Task: estimate the r²SCAN result for ZrTiN2 (R-3m).
Answer: relative change in cell parameter a (%) for a relative volume change of 1% 0.35 and percent change in lattice parameter c per 1% change in volume 0.31

Task: estimate the r²SCAN + spin-orbit coupling result for electrons in Na3AlAs2 (Ibam).
Answer: S at carrier concentration 1e+18 cm⁻³ and T = 300 K -278 uV/K, S at carrier concentration 1e+19 cm⁻³ and T = 300 K -116 uV/K and S at carrier concentration 1e+20 cm⁻³ and T = 300 K -75 uV/K